Simulation summary

* GdMo4C4 (space group I4/m, tetragonal): r²SCAN formation energy -0.26 eV per atom
* Ca4VO5 (space group R-3m, rhombohedral): r²SCAN+U net magnetic moment 0.00 μB per atom
* Ti5Sn2Si (space group I4/mcm, tetragonal): r²SCAN density 6.02 g/cm³, energy above competing phases -29 meV/atom, cohesive energy 4.88 eV/atom, states at Fermi level 0.75 per eV per atom
* yttrium(III) chloride (YCl3) (space group P63/m, hexagonal): HSE computed least direct gap 5.37 eV